With r2SCAN, we obtain for hexagonal ordered W0.5Mo0.5C (P-6m2) an atomic volume of 10.4 Å3/atom.